Simulation summary

At the ωB97M-V/SMD//B3LYP-D4 with no outer waters level, [Ru(C₁₀H₁₃N₂O₈)(H₂O)]⁰(aq) (octahedral, doublet, ligand bound by 2 amine N and 3 carboxyl O, protonated at carboxyl O; ligand, in any protonation state: ethylenediaminetetraacetate) shows an intrinsic atomic orbital charge on Ru of 1.23 e, an intrinsic atomic orbital charge on the ethylenediaminetetraacetate ligand of -1.34 e, an intrinsic atomic orbital charge on the water ligand of 0.11 e, an intrinsic atomic orbital charge on the most positive H of 0.439 e and a spin population on Ru of 0.91.

According to ωB97M-V/SMD//B3LYP-D4 with no outer waters, [RuO₃(C₂H₅NO₂)(H₂O)]⁰(aq) (trigonal bipyramidal, triplet, ligand bound by 1 amine N, protonated at carboxyl O; ligand, in any protonation state: glycinate) has an intrinsic atomic orbital charge on Ru of 1.73 e, an intrinsic atomic orbital charge on the glycinate ligand of 0.36 e, a mean intrinsic atomic orbital charge per oxo ligand of -0.75 e, an intrinsic atomic orbital charge on the water ligand of 0.17 e, an intrinsic atomic orbital charge on the most positive H of 0.440 e and a spin population on Ru of 0.96.